Computed values

At the HSE06 level, the (001) surface of LaScIn in P4/nmm (7.8 Å film) (remark: doubtful) shows a density of states within about 0.2 eV of the Fermi level of 1.055 states/eV per atom.
At the LDA level, a neutral vacant S site (Va_S) (site 2 of 2) in La₆SiP₂S₃ in C2/m, no. 12 (36-atom host supercell) shows a density of states within about 0.4 eV of the Fermi level of 0.396 states/eV per atom.
At the HSE06 level, Lu3CuO6 in P-1 shows a theoretical band gap of 1.93 eV.
At the RS-DDH level, a neutral vacant As site (Va_As) in Fr₂GeAs₂ in C2/c, no. 15 (30-atom host supercell) (remark: doubtful) shows a theoretical widest gap near the Fermi level of 0.876 eV and a theoretical gap between filled and empty levels of 0.876 eV.
According to vdW-DF2, Ag substituting for Mo (site 2 of 2) in MoN in P63/mmc (1 in 16) (remark: doubtful: it includes the strain energy of another functional's geometry) has a substitution energy of 3.86 eV.
According to PBEsol+SOC, the (100) GdCu₂Si₂ surface in I4/mmm, no. 139 (4.0-Å-thick slab) has a surface energy of 1.74 J/m².
At the r2SCAN level, the (010) In₂Al₂AsSb₃ surface in P1, no. 1 (8.8-Å-thick slab) shows an electron affinity of 3.89 eV.
At the PBEsol level, CsVSSe₂ in P1̄, no. 2 shows a net magnetic moment of 0.10 μB per atom.
According to r2SCAN, Cu₃In in I4/mmm, no. 139 has a volume of 13.8 Å³ per atom.
According to PBEsol, the (010) ordered Ba₀.₅Ca₀.₅O surface in Pnma, no. 62 (9.2-Å-thick slab) has a surface energy of 0.95 J/m².
At the PET-OMAD-S (machine-learned potential) level, the (100) TiIrAu surface in C2/m, no. 12 (13.1-Å-thick slab) shows a surface energy of 1.94 J/m².
At the r2SCAN+rVV10 level, Si substituting for Ga (7-fold site) in Ca3Ni3Ga8 in P-1 (1 in 16) shows a density of states within about 0.4 eV of the Fermi level of 0.333 states/eV per atom.